First-principles data

r2SCAN predicts that Sn₂Au₂Sr (010) (P2₁/m, #11) (4.6-Å-thick slab) has a density of electronic states g(E) within roughly 0.2 eV on either side of the Fermi level of 0.456 states/eV per atom.
LDA gives Ti₅CN₄ (110) (I4/mmm, #139) (8.4-Å-thick slab) a density of electronic states g(E) within roughly 0.2 eV on either side of the Fermi level of 0.397 states/eV per atom.
WC gives the (100) surface of SrIn5 (Cmmm) (7.0 Å film) (remark: doubtful) a density of electronic states g(E) within roughly 0.2 eV on either side of the Fermi level of 0.527 states/eV per atom.
PBEsol gives Cu₂Pd₂Ba₃ (C2/m, #12) a density of electronic states g(E) within roughly 0.2 eV on either side of the Fermi level of 0.430 states/eV per atom, a Hill-averaged shear modulus G_H of 16.72 GPa, a VRH-averaged elastic modulus E of 43.53 GPa, a Poisson's ratio (Voigt–Reuss–Hill average) of 0.301, a v_L (polycrystal) of 2.974 km s⁻¹ and a polycrystalline transverse sound velocity of 1.585 km s⁻¹.